r2SCAN gives the (100) face of Al3Y2Si2 in C2/m, monoclinic (9.9 Å thick film) a computed band gap of 0.0 eV.
PBEsol predicts that the (001) face of SnSrRb2Te4 in I-42m, tetragonal (19.9 Å thick film) has an electron affinity of 4.3 eV.
LDA predicts that BaAuZnIn in R3m has a computed band gap of 0.0 eV.
HSEsol gives a neutral B interstitial in Nb3Pd2 in I4/mmm (25-atom cell) a density of states within about 0.4 eV of the Fermi level of 0.556 states/eV per atom.
mBEEF gives the (11-20) face of TlCaSbCl6 in P312, trigonal (10.5 Å thick film) a computed smallest direct gap of 3.422 eV.
r2SCAN predicts that Nb substituting for Ge in chalcopyrite ZnGeAs2 (1 out of 10) has a substitution energy of 0.7 eV.
PBEsol gives Si substituting for C (next to 4 Hf and 2 Nb) in Hf3NbC4 in Cmmm (1 in 16) a density of states within about 0.4 eV of the Fermi level of 0.250 states/eV per atom.
HSE06 predicts that Zn3Cd5S8 in P3m1, trigonal has a computed widest gap near the Fermi level of 2.287 eV and a computed gap between filled and empty levels of 2.287 eV.
PBEsol+U predicts that the (010) face of NiY6Br10 in P-1, triclinic (8.1 Å thick film) (remark: doubtful: it includes the strain energy of another functional's geometry) has a surface energy of 0.1 J/m2.
HSE06 predicts that KH2N in P2_12_12, orthorhombic has a computed band gap of 3.8 eV.
HSE06 gives the (100) surface of In5PAs2Sb2 in I-4m2 (4.4 Å film) an ionization energy of 5.0 eV.
SG4 predicts that CuBaTeO6 in P312, trigonal has a density of states within about 0.2 eV of the Fermi level of 0.557 states/eV per atom.
r2SCAN gives PdRh3 in P4/mmm, tetragonal a lattice constant a of 2.705 Å, a lattice constant c of 7.662 Å, a density of 12.29 g/cm³, a mean distance to the nearest neighbour of 2.672 Å and a shortest distance between two atoms of 2.660 Å.
PBEsol gives the (100) face of PdRh8 in I4/mmm, tetragonal (8.0 Å thick film) a work function of 4.6 eV.
PBEsol gives the (100) face of PdEuGe3 in I4mm, tetragonal (4.4 Å thick film) a mean distance to the nearest neighbour of 2.636 Å, a distance between the film's outermost nuclei of 2.543 Å and a shortest distance between two atoms of 2.490 Å.
PBEsol predicts that the (10-10) face of Pd2LaMgGe2 in P-3m1, trigonal (3.7 Å thick film) has a density of states within about 0.2 eV of the Fermi level of 0.692 states/eV per atom.